Simulation summary

At the SevenNet-l3i5 (machine-learned potential) level, K$_{4}$CdP$_{2}$ (No. 166) shows an average volume per atom of 36.6 A^3/atom.

At the PET-OMat-S (machine-learned potential) level, Si3C (R3m) (at 5 GPa) shows an average volume per atom of 14.2 A^3/atom.

According to MACE-MPA-0 (machine-learned potential), Sr2HfZrO6 (I4/m) has an average volume per atom of 14.2 A^3/atom.

According to HSE06@PBE, GeCO$_{4}$ (No. 3) (lattice parameters set to SiCO$_{4}$ values) has a theoretical lowest direct bandgap of 6.189 eV.